Computed values

Q: What does DFT-r2SCAN give for an O atom (neighbours Ga at 1.80 Å (which has 3 O), Ga at 1.95 Å (5 O), Zn at 1.95 Å (4 O); 2.7 Å from the defect) at an O vacancy (charge +2; the missing O was bonded to 1 In, 1 Ga and 1 Zn; nearest metals Ga at 2.4 Å, Zn at 2.6 Å, In at 2.6 Å, Ga at 2.8 Å and Ga at 2.9 Å) in amorphous indium gallium zinc oxide with an atomic ratio of In:Ga:Zn = 1:4:1 (remark: not checked against measurements; a learned potential made the glass; without the cell's charged background, about 0.2 eV higher per unit of positive charge; with the core hole its sign may differ)?
A: The initial-state O 1s core-level binding energy shift relative to the O average in the defect-free film is 0.80 eV and the initial-state O 1s core-level shift (CLS) from the same atom's binding energy in the pristine structure is 0.85 eV.

Q: What does B3LYP-D4/C-PCM give for the intermediate in the aqueous cleavage of the Si-O bond of Si(OSiH3)2(OH)-OH (a cluster model of SiO2) by H2F3⁻ (3 further explicit waters, etchant at 1 mol/L, associative path; at this point: adduct)?
A: The length of the Si–O bond to the leaving group is 1.854 Å, the interatomic distance between Si and F in the new bond is 1.723 Å and the entering group–reaction centre–leaving group bond angle is 180 degrees.

Q: What does HSE06 on r²SCAN geometries give for a Zn atom (bonded to 4 O; 3.88 Å from the defect) at an O vacancy with one H 4.0 Å away (charge -1; as H on metal; the missing O was bonded to 1 Ga and 2 Zn; the metals nearest to the vacant site are Zn at 1.4 Å, Zn at 1.7 Å, Ga at 2.1 Å, Ga at 3.1 Å and Zn at 3.2 Å) in a-Ga-Zn-O (cation ratio Ga:Zn = 1:2) (remark: such values missed their lab check; a learned potential made the glass; metals trap two of the electrons, and in HSE06 such forms are almost never as stable as charge +1)?
A: The zinc-67 quadrupolar coupling C_Q is -18.6 MHz.

Task: estimate the HSE06 at r²SCAN's lattice result for a Li interstitial paired with a Cu substitutional on Ga in ZB GaAs (charge -1, C3v symmetry, local vibrational mode: the highest of 2, mainly a stretch of Cu-Li).
Answer: vibrational wavenumber in the harmonic approximation using a cell with 64 sites and a single k point 372 cm⁻¹

Q: What does ωB97M-V/SMD//B3LYP-D4 with no outer waters give for [WOF(OH)4]2- (solvent: water) (octahedral structure, 2S + 1 = 2)?
A: The HOMO level is -6.789 eV, the E(LUMO) (may correspond to a diffuse state) is 0.986 eV, the solvation energy from a continuum solvent model is -915.1 kJ mol⁻¹ and the molecular dipole moment referenced to the center of mass is 3.01 D.

Q: What does ωB97X-D3(BJ) give for the gas-phase reaction of ScBr3 with CH3C(O)OH to form Sc(CH3C(O)O)Br2 by proton transfer and HBr elimination?
A: The distance between the newly bonded Sc and O atoms in the first product is 2.07 Å, the Mayer bond index for the Sc-O bond formed in the first product is 1.16, the Sc Hirshfeld charge (first product) is 0.59 e, the new H–Br bond length in the second product is 1.42 Å and the H–Br Mayer bond order in the second product (new bond) is 0.99.

Task: estimate the DFT-r2SCAN result for a Zn substitutional on Ga paired with a Sn substitutional on Ga in wurtzite GaN in P63mc (charge 0, atom: Zn with 4 N at 2.00 to 2.04 Å, part of the defect).
Answer: Zn Bader charge q (ground state) 1.10 e

Task: estimate the rev-vdW-DF2 result for the reaction SiHCl3* → SiCl3* + H* on Co/Si-terminated CoSi(100) precovered with 8.5 Cl per nm² (1.17 nm² cell) (remark: this method missed its lab check on clean surfaces' barriers; the surface itself rearranges; the layer rearranges into a higher form than its reference, and a lower one may exist).
Answer: intrinsic activation energy of the surface step, from the adsorbed reactant 1.91 eV

Q: What does r²SCAN with HSE06 band edges give for an Ar interstitial in rhombohedral LaAlO3 (remark: the carriers may be the host's own; r2SCAN misplaces the host's 4f levels; a lower state may be missing; the host's gap may be too narrow; the carriers probably lie mostly on the host's atoms)?
A: The transition level (0/2+) above E_v is 2.34 eV and the transition level (0/2+) below E_c is 2.98 eV.

Task: estimate the HISS result for Mg on Ga's site near the interface of amorphous HfO2 on amorphous InGa3Zn2O8 (0.5 Å into the amorphous InGa3Zn2O8 from interface 2, at a site bonded to 4 O) (remark: one site in one model; a metastable level in HSE06; the same calculation in HSE06 missed its lab check).
Answer: ε(0/-1) − E_VBM, a-InGa3Zn2O8 1.43 eV

Q: What does PBEsol on HSE06 geometries give for a Na substitutional on In in zinc-blende InP (charge -1, spin 1/2, about C3v symmetry, nucleus: In with 4 P at 2.50 to 2.58 Å, 5.17 Å from the atom with the most spin, mean of 6 alike)?
A: The spin density integrated over the atom's Voronoi cell is 0.000 electrons.

Q: What does r²SCAN+rVV10 give for one Ar atom in a-SiOₓ (x = 1.5, Si44O66 model) (at the minimum-energy site of one simulation cell, centre 3.26 Å from the closest atom of the guest-free glass, closest contact Ar···O = 3.27 Å) (remark: not checked against measurements; the glass is a bond-switching model)?
A: The incorporation energy E_inc (free-gas reference, negative means bound) is -0.24 eV and the zero-point correction to the dissolution energy is 0.01 eV.

Q: What does r²SCAN ΔSCF give for a F interstitial paired with a Ti substitutional on Si in 4H-SiC (4H polytype, charge -1, on the Si site with 4 C at 1.89 to 1.90 Å, atom: C with 3 Si at 1.83 to 1.89 Å, 1 Ti at 2.06 Å and 1 F at 2.33 Å, 2.1 Å from the defect) (remark: such values missed their lab check)?
A: The C 1s BE shift referenced to the same crystallographic site in the pristine host is -0.98 eV, the C 1s XPS chemical shift vs. the mean of all carbon sites in the defect-free crystal is -1.00 eV, the C 1s initial-state CLS vs. the equivalent site in defect-free bulk is -0.78 eV and the final-state contribution to the C 1s core-level shift relative to the same site in the perfect crystal is -0.20 eV.

Task: estimate the DFT-r2SCAN result for Cr hopping between interstitial positions in Ti2CN in I41/amd (chemically ordered alloy) (remark: not checked against measurements).
Answer: energy barrier for migration parallel to [100] 0.52 eV, migration barrier in all three dimensions 1.03 eV and transition-state solution energy of Cr, highest saddle, vs. elemental bulk Cr 7.97 eV

Task: estimate the PBE0-D3(BJ) on r²SCAN+rVV10 geometries result for the reaction La-O + HCl → La-Cl + H-O of one molecule with one La-O bond in amorphous La2O3 (at one 2.41 Å bond picked as typical, with the attacked La bonded to 6 O, and the leaving O to 4 La at angles of 95°, 98° and 110° to the bond) (remark: a learned potential made the glass).
Answer: computed electronic gap of the cell at k = 0 before the gas molecule enters 5.65 eV

Task: estimate the r²SCAN on r²SCAN+rVV10 geometries result for a surface Hf atom (bonded to 6 O, and to O of the adsorbate; 1.2 Å below the adsorbate-free surface's top heavy atom) beside intact adsorbed N2O on hydroxylated monoclinic HfO2(001) surface (7.6 bridging OH/nm²) (coverage = 0.95/nm2).
Answer: ground-state q_Bader(Hf) 2.62 e and final-state Bader charge of Hf, including the core-hole charge 2.77 e

Task: estimate the HISS + transition-state theory with a kT/h prefactor result for a regular near-interface Si–Si bond in SiO2/Si0.5Ge0.5(001) (Si0.5Ge0.5 pseudomorphic to Si) (1.6 Å into the Si0.5Ge0.5 from interface 1, total charge 0, reaction: Si-Si + NH3 → Si-NH2 + H-Si) (remark: one path at one site in one model; the bonds that change differ from those named; an end point may not be fully relaxed; not checked against measurements).
Answer: common logarithm of the zero-point-corrected back-reaction rate in s⁻¹ at 125 °C -10.5 and common logarithm of the zero-point-corrected back-reaction rate in s⁻¹ at 400 °C -0.7

Task: estimate the rev-vdW-DF2 result for subsurface interstitial H under the Mo/Si-terminated tetragonal MoSi2(110) surface (the most weakly bound atom of an adsorbed layer of 9.3 H atoms/nm² (5 per cell), with the others left on the surface, most stable site up to 2.15 Å deep).
Answer: lowest of the three H normal-mode frequencies in a rigid host 587 cm⁻¹, middle of the three vibrational frequencies of H (host atoms fixed) 1196 cm⁻¹ and highest of the three vibrational frequencies of H (host atoms fixed) 1554 cm⁻¹

Q: What does DFT-PBEsol give for a Se substitutional on O in beta-Ga2O3 in C2/m (threefold O site, two Ga_oct nearest neighbors, charge +2, off-center Se relaxation)?
A: The on-site spring constant k_min of selenium in the most compliant direction is 9.8 eV/Å², the middle eigenvalue of the on-site force-constant matrix of Se is 17.9 eV/Å² and the largest eigenvalue of the on-site force-constant matrix of Se is 19.1 eV/Å².

Task: estimate the ωB97M-V/SMD//B3LYP-D4 result for the intermediate in the aqueous cleavage of the Si-O bond of Si(OH)2-O in the ring Si(OH)2O(SiH2O)4 (a cluster model of SiO2) by HO2⁻ (keeping its O-O bond) (3 further explicit waters, etchant at 1 mol/L, associative path; at this point: adduct).
Answer: Wiberg index of the scissile Si–O bond to the leaving group 0.62, IAO-derived charge of the silicon center 1.84 e and IAO atomic charge on the departing O atom -1.02 e

Task: estimate the LDA on PBEsol geometries result for randomly placed V atoms on Al sites in RuAl in Pm-3m (Al-site fraction 6%, overall site fraction 2.8/100).
Answer: g(E_F), electronic density of states per atom at the Fermi level 0.76 states/(eV atom)

Task: estimate the HSE06-D3(BJ)//r²SCAN+rVV10 result for the reaction O-Fe(C5H5)* + H2O + H2O → O-Fe(OH)* + CpH + H2O (co-reactant's ligand exchange; following O-H* + FeCp2 → O-Fe(C5H5)* + CpH; the grafted Fe is bonded to one O and one OH of the surface) on α-cristobalite SiO2(101) with 4.9 single silanols per nm² (1.63 nm² cell) (remark: not checked against measurements).
Answer: co-adsorption energy of the two molecules in the initial state, with negative values meaning binding -1.48 eV, reaction energy ΔE, separated reactants → separated products 0.22 eV, ΔE_rxn from the separated reactants to the adsorbed products, prior to desorption -1.41 eV and combined desorption energy of both gas-phase products 1.63 eV

Task: estimate the RPBE//r²SCAN+rVV10 result for the etch reaction MnCl2(s) + HI(g) → MnClI(g) + HCl(g) of MnCl2 in its bulk form in R-3m (remark: only r2SCAN+rVV10 has a lab check's verdict).
Answer: ΔE_rxn per atom removed (overall reaction) 0.75 eV

Task: estimate the DD-r²SCAN result for a vacant O site paired with a Zr substitutional on Y in cubic Y2O3 in Ia-3 (lowest-energy configuration for each charge state) (remark: the supercell may bias an open shell's anisotropy; not checked against measurements).
Answer: minimum principal component of the elastic dipole tensor for q = 0 (positive = expansive) -4.9 eV, intermediate principal elastic dipole component, charge 0 (sign convention: positive = expansive) -2.6 eV and largest principal value of the elastic dipole tensor in charge state 0 (positive for lattice expansion) -1.0 eV

Task: estimate the PBEsol on r²SCAN geometries result for Ti migration by the vacancy mechanism in TiC in Fm-3m (self-diffusion, rich limits set by the pure elements or spontaneous vacancies, ignoring other compounds) (remark: the same calculation in r2SCAN missed its lab check; a lower path may be missing; diffusion in real samples may be far faster).
Answer: E_a for diffusion, equilibrium c_v, Ti-rich 9.51 eV and E_a for diffusion, equilibrium c_v, C-rich 8.84 eV

Q: What does r²SCAN+rVV10 give for the etch step (*Si)SiH3 + *Ge-H → *Si-*Ge + SiH4(g) (SiH4 leaving, with a neighbour's H; once the site has reacted with 2 H2) on (100)-oriented Si0.5Ge0.5 with a 2×1 surface whose dimer atoms each carry one H (reactant geometry at the Si center: r(Si-H) = 1.48, 1.49, 1.49 Å, r(Si-Si) = 2.35 Å, the 2.35 Å bond dissociates, in-plane cell area 1.22 nm²) (remark: its k-points omit Γ, so the gap may be too wide; may include the relief of strain in an etched pit; one random arrangement of the alloy)?
A: The E_HOMO of the reacted slab (E_vac = 0, any gas product removed) is -5.05 eV and the E_LUMO − E_vac of the slab (after the step, any gaseous product desorbed) is -3.91 eV.

Q: What does r²SCAN+rVV10//rev-vdW-DF2 give for the reaction Ru(CH2CHCHCH2)(PhEt)* → Ru(CH2CHCHCH)(PhEt)* + H* on Ru(0001) precovered with 3.8 NH per nm² (1.59 nm² cell, PhEt: ethylbenzene) (remark: the same calculation in rev-vdW-DF2 missed its lab check on clean surfaces' barriers; a bond is so stretched that an adsorbate may be little more than its pieces)?
A: The intrinsic activation energy of the surface step, from the adsorbed reactant is 0.59 eV.

Task: estimate the rev-vdW-DF2 result for an ordered monolayer of the thiol C6H6S (R-SH → RS* + ½ H2, R = phenyl) on clean nickel (111) surface (remark: this kind of calculation missed its lab check; at one density or more, a ring has leant over, and binds through its carbons).
Answer: molecular areal density of lowest energy per molecule (candidates 3.21, 3.85 and 4.81) 3.21 molecules/nm²

Task: estimate the HSE06 on r²SCAN+rVV10 geometries result for an α-In2Se3-type monolayer of AlInS2Se (S-Al-Se-In-S from the bottom) (relaxed from a polar start, fourfold metal below and sixfold above) (remark: not checked against measurements; another form is lower than the polar one).
Answer: VBM energy at 0.12 of the Γ→M path referenced to the vacuum level above -7.113 eV and Γ-point CB edge position vs. top vacuum level -5.169 eV

Q: What does r²SCAN ΔSCF on r²SCAN+rVV10 geometries give for a C atom (in CH3O2; bonded to 2 H and 2 O) of reacted HCOOH (turned into CH3O2 (with H from the slab, on Si)) on Si(110) surface with each outermost Si atom capped by one H atom (coverage = 0.80/nm2) (remark: other products may be lower)?
A: The E_B(C 1s) (adsorbate-free surface E_vac = 0, calibrated to one experimental line) is 292.63 eV.

Task: estimate the HSE06 ΔSCF on r²SCAN+rVV10 geometries result for a C atom (bonded to 3 H and N; one of 8 alike) of intact adsorbed Hf(NMe2)4 on hydroxylated anatase TiO2(001), with 4.7 terminal OH per nm² (coverage 0.78 per nm²) (remark: not checked against measurements; the real surface's full reconstruction is left out; at best metastable, as a reacted form is lower).
Answer: C 1s core-level shift (CLS) vs. C bonded to 3 H and N in gas-phase TDMAH, averaged over 8 such atoms -0.08 eV

Task: estimate the r²SCAN with HSE06 band edges result for interstitial H in Ga3AlP4 in P-43m (an ordered alloy) (remark: a lower state may be missing).
Answer: maximum stable charge state, q_max 1 e and minimum stable charge q_min -1 e